Simulation summary

Formula & Symmetry & System & Functional & Remark & Result \\
\hline
cubic BAs & F-43m & C on B's site, neutral, 1 unpaired electron, 1e20 defects/cm³, 300 K, relaxation-time approximation & r2SCAN + T-matrix and Boltzmann transport & this method missed its lab check; leaves out scattering by the defect's spin or reorientation; rough, as its electronic state depends on the k-points; sensitive to a small gap between the defect's levels & phonon frequency (below which 50% of the heat is carried) 3.9 THz; phonon mean free path (below which 50% of the heat is carried) 220 nm \\
the aqueous cleavage of the Y-O bond of YF2(H2O)-OY(OH)2(H2O) (a cluster model of Y2O3) by HCl & - & 3 further explicit waters, etchant at 1 mol/L, its parts already together, a path on which the metal first binds the new group & LC-ωPBE-D3(BJ)/SMD//B3LYP-D4 & this method missed its lab check; includes the metal's uptake of water; the metal may hold too few waters; forms with a further bridge, which can be much lower, were left out & Gibbs energy of the reactant complex relative to the separated reactants (25 °C) -131.5 kJ/mol; Gibbs energy of the first transition state relative to the separated reactants (Y-Cl forms, 25 °C) -112.7 kJ/mol; Gibbs energy of the intermediate relative to the separated reactants (with the bond whole and a new group other than water on the metal, 25 °C) -118.8 kJ/mol; Gibbs energy of the product complex relative to the separated reactants (25 °C) -89.3 kJ/mol \\
insertion reaction SiF$_{4}$ + SiH$_{2}$ → SiH$_{2}$FSiF$_{3}$ in the gas phase & - & - & CCSD(T)//ωB97X-D3(BJ) & the same calculation in ωB97M-V missed its lab check on activation energies & activation enthalpy at 298 K (from separated reactants, singlet path) 26.6 kJ/mol \\
silicon-I & - & Cl$_{\mathrm{i}}$ migration, path: the lowest for long-range travel, charge +1 & HSE06 & the same calculation in r2SCAN missed its lab check & migration volume (positive if pressure raises the barrier) 2.7 Å³; slope of the migration barrier with tensile biaxial strain in the (001) plane (minimum over orientations) -57 meV/%; slope of the migration barrier with tensile biaxial strain in the (001) plane (maximum over orientations) 52 meV/%; slope of the migration barrier with tensile strain under uniaxial stress along [110] (minimum over orientations) -59 meV/%; slope of the migration barrier with tensile strain under uniaxial stress along [110] (maximum over orientations) 56 meV/% \\
CHOH on CH$_{2}$CHCH$_{2}$/Rh(111) at a precoverage of 3.0 CH$_{2}$CHCH$_{2}$/nm² & - & 1.01 nm² cell & rev-vdW-DF2 & this method missed its lab check on clean surfaces & formation energy (against CH4(g), H2O(g) and H2(g)) 1.31 eV; change in adsorption energy from the clean surface (positive if weaker) 0.11 eV \\
antipolar orthorhombic (Pbca) ZrO$_{2}$ doped with 6.25 cat.% Si & - & clamped to the polar phase's (111) plane at -1% biaxial strain, in its own lowest orientation, one quasi-random Zr30Si2O64 cell & LDA & not checked against measurements & shortest edge of the pseudocubic cell 4.968 Å; middle edge of the pseudocubic cell 5.000 Å; longest edge of the pseudocubic cell 5.168 Å \\
symmetric cleavage of gas-phase As$_{2}$H$_{4}$ to give AsH$_{2}$ + AsH$_{2}$ & - & parent molecule: diarsane & ωB97M-V//ωB97X-D3(BJ) & not checked against measurements & bond dissociation energy at 0 K 1.97 eV \\
loss of SiH$_{3}$⁺ from gaseous Se(SiH$_{3}$)$_{2}$⁺ to leave neutral Se(SiH$_{3}$) & - & - & ωB97M-V//ωB97X-D3(BJ) & not checked against measurements & dissociation energy at 0 K 2.47 eV \\
pyridine adsorbed on amorphous HfO2 with 6.7 OH per nm² & - & coverage 0.84 per nm², intact & RPA+rSE@PBEsol//r2SCAN+rVV10 & not checked against measurements; one small patch, and a learned potential made the glass & adsorption energy (negative if bound) -1.40 eV \\
beta-silicon nitride & - & Hf–Mg complex (Hf$_{\mathrm{Si}}$–Mg$_{\mathrm{Si}}$), charge -2, C1 but nearly Cs symmetry & RPBE at r2SCAN's lattice & - & mean distance from Mg to 4 N neighbours (for the defect's Mg) 1.931 Å \\
bond breaking in a free AsS molecule to give neutral As and S atoms & - & - & B2GP-PLYP-D3(BJ)//ωB97X-D3(BJ) & not checked against measurements & bond dissociation energy at 0 K 3.92 eV \\
amorphous Ga-Zn oxide (Ga:Zn = 5:1) & - & O atom (bonded to 2 Ga and 1 Zn; 3.90 Å from the defect) at interstitial H (charge -1; as H on metal; nearest metals Ga at 1.5 Å, Ga at 2.0 Å, Ga at 3.2 Å, Zn at 3.3 Å and Ga at 3.6 Å) & LAK on r2SCAN geometries & such values missed their lab check; a learned potential made the glass; usually not the lowest form at this charge; includes a lasting rearrangement of the glass & quadrupole coupling C_Q of ¹⁷O 4.12 MHz \\
formation of MoI* and N* from MoNI* on the Mo/N-terminated β-Mo$_{2}$N(001) slab & - & - & RPBE//rev-vdW-DF2 & the barrier may be far too high, as the path may not begin at the reactant's lowest pose & activation barrier from the adsorbed reactant 1.55 eV \\
one Mo atom on a free-standing octahedral (1T) PtS$_{2}$ monolayer missing one S atom from its upper face & - & - & rev-vdW-DF2 on r2SCAN+rVV10 geometries & not checked against measurements; a trap on the path costs more to leave; from below, a trap on the path costs more to leave; assumes that the spin changes freely; leaving the opening costs more & barrier to pass through the sheet from where it lands (from above) 1.23 eV; barrier to pass through the sheet from where it lands (from below) 0.72 eV \\
reaction Co(acac)* → Co* + acac* on Al/Co-terminated CoAl(110) & - & acac: acetylacetonate & r2SCAN+rVV10//rev-vdW-DF2 & the same calculation in rev-vdW-DF2 missed its lab check; the energy of spin polarization is rev-vdW-DF2's; the program warned about an electronic state; may be too high, as its change with spin is borrowed; DFT didn't follow the whole path; the slab's lower magnetic state isn't used & activation barrier from the adsorbed reactant 1.21 eV \\
SiGe (F-43m) with C replacing 3.12% of the Si atoms (7.3×10²⁰ cm⁻³) & - & ordered alloy, periodic array of neutral dopants, at the undoped r2SCAN lattice, no spin-orbit coupling & r²SCAN & not checked against measurements & energy of the conduction valley at L relative to the band edge (undoped host) 0.421 eV; change on doping in the energy of the conduction valley at L relative to the band edge -0.062 eV \\
adsorbate-free Mo(110) & - & surface Mo atom (bonded to 10 Mo, and to Cl of the adsorbate; level with the adsorbate-free surface's top heavy atom; one of 2 alike) beside the adsorbed product of the step HfCl4 → HfCl3* + Cl*, coverage 0.89 per nm² & r2SCAN on r2SCAN+rVV10 geometries & the product may have lower forms & Bader charge of Mo (ground state) 0.11 e; Bader charge of Mo (with the core hole, counting its charge) -0.31 e \\
CH$_{3}$COOH + Mo(O)$_{2}$(OH)(OMo(O)$_{2}$(OH)) → Mo(O)$_{2}$(OH)(OC(O)(CH$_{3}$)) + Mo(O)$_{2}$(OH)$_{2}$ (aqueous phase) & - & undissociated molecules at 1 mol/L in pure water, no explicit solvent & ωB97M-V/SMD//B3LYP-D4 & checked against only a few measurements & Gibbs energy of reaction at 25 °C 29.5 kJ/mol; electronic energy of reaction 35.2 kJ/mol \\
Mg_2 on single-layer WSe$_{2}$ & - & lowest form found, unreacted with the surface & PBEsol & the same calculation in r2SCAN+rVV10 missed its lab check & binding energy per atom against isolated adatoms (positive if bound) 0.18 eV; energy to detach one atom as an isolated adatom 0.36 eV; energy per atom relative to the bulk metal 1.23 eV; binding energy per atom against free atoms (positive if bound) 0.48 eV \\
fragmentation of gaseous HfHF⁺ to HfH⁺ and a neutral F atom & - & - & ωB97M-V//ωB97X-D3(BJ) & not checked against measurements; spin-contaminated & dissociation energy at 0 K 6.31 eV \\
gas-phase dissociative ionization e⁻ + Si(nPr)(OMe) → Si(nPr)⁺ + OCH3 + 2 e⁻ & - & - & PBE0-D3(BJ)//ωB97X-D3(BJ) & not checked against measurements & thermochemical threshold energy at 0 K 11.08 eV \\
third transition state in the aqueous cleavage of the Ge-Si bond of Ge(SiH3)(OH)2-SiH3 (a cluster model of SiGe) by water (helped by F⁻) & - & 3 further explicit waters, etchant at 1 mol/L, associative path; at this point: 2 H transfers & B3LYP-D4/C-PCM & - & Ge-Si distance (bond to the leaving group) 4.320 Å; magnitude of the imaginary frequency 720 cm-1 \\
isolated neutral Co–La atom pair & - & lowest electronic state found, head-on collision, by centre-of-mass energy & scalar-relativistic Hartree-Fock & not checked against measurements & distance of closest approach (at 10 eV) 1.656 Å; distance of closest approach (at 30 eV) 1.339 Å; distance of closest approach (at 100 eV) 1.074 Å; distance of closest approach (at 300 eV) 0.859 Å; distance of closest approach (at 1000 eV) 0.630 Å; distance of closest approach (at 3000 eV) 0.4525 Å \\
bixbyite indium oxide & - & In-site Sn, S6-symmetric In site, charge +1, no free-carrier scattering, 1e20 defects/cm³, 300 K, relaxation-time approximation & HSE06 (partly with r2SCAN force constants) + T-matrix and Boltzmann transport & the same calculation in r2SCAN missed its lab check on dopants that give free carriers; the defect's scattering is probably a little low & phonon frequency (below which 50% of the heat is carried) 1.6 THz; phonon mean free path (below which 50% of the heat is carried) 130 nm \\